Simulation summary

We ran PBE+U on the (010) surface of TaVO5 [P21/m] (3.7 Å film) and found that its ionisation energy is 6.59 eV.
When trigonal BaSi2 [P-3m1] is calculated with LDA, the electronic DOS in a window of about ±0.4 eV centered on the Fermi energy is 0.348 states/eV per atom.
When a neutral Te vacancy (site 1 of 7) in WMo3SeTe7 [P3m1] (36-atom cell) is calculated with r²SCAN, the calculated largest energy gap near the Fermi level is 0.508 eV and the calculated HOMO-LUMO gap is 0.508 eV.
We ran SevenNet-0 (machine-learned potential) on MnW3 [No. 225] and found that its shear modulus (VRH average) is 39.06 GPa, its Hill-averaged Young's modulus is 112.0 GPa, its maximum phonon frequency at Γ (simulation cell) is 130.1 1/cm, its mixing enthalpy (reference states: W and Mn, both in space group Im-3m) is -0.468 meV/atom, its Poisson's ratio from the Hill-averaged bulk and shear moduli is 0.433 and its polycrystalline longitudinal sound velocity is 4.501 km/s.
We ran PBEsol on Ga2AlP3 [No. 44] and found that its volume is 20.2 Å3/atom.
When Ru(10-10) surface (7.0 Å thick) is calculated with PBEsol, the nearest-neighbor distance averaged over all atoms is 2.596 Å, the film thickness measured between the outermost atomic centers is 5.181 Å and the minimum interatomic distance is 2.593 Å.
We ran HSE06@PBE on YOCl [P4/nmm] and found that its calculated minimum direct band gap is 6.437 eV.
When a neutral missing Mo atom in NbMoGe4 [No. 26] (supercell size: 24 atoms, reference: pure elements) is calculated with rSCAN (remark: doubtful: it includes the strain energy of another functional's geometry), the defect formation energy is 2.63 eV.
We ran PBEsol on ordered Si0.5Ge0.25Sn0.25(11-20) surface [No. 160] (slab thickness 6.1 Å, H-passivated) and found that its ionisation energy is 4.70 eV.
When Na3Sb (P63/mmc) is measured, the ionisation energy is 3.1 eV (film, effective photoemission threshold of photocathode). When Na3As-type Na3Sb(0001) surface (4.8 Å thick) is calculated with HSE06@PBE, the ionisation energy is 3.10 eV.
When Ga2SbBi(11-20) surface [No. 160] (11.2 Å thick) is calculated with PBE+D3, the electron affinity (EA) is 4.15 eV.
When LuAuGe(11-20) surface [No. 186] (4.3 Å thick) is calculated with PBE, the workfunction is 3.89 eV.
When rock-salt LiBr(001) surface (13.5 Å thick) is calculated with revPBE+D3(BJ), the electron affinity (EA) is 1.49 eV.
We ran rev-vdW-DF2 on Mg3PbO4 [No. 107] and found that its volume is 17.2 Å3/atom.
When L12 La3In(111) surface (14.7 Å thick) is calculated with PBEsol, the electronic DOS in a window of about ±0.2 eV centered on the Fermi energy is 1.350 states/eV per atom.
When a neutral Te interstitial in Hf2S2SeTe [P3m1] (24-atom cell) is calculated with rVV10, the electronic DOS in a window of about ±0.4 eV centered on the Fermi energy is 0.191 states/eV per atom.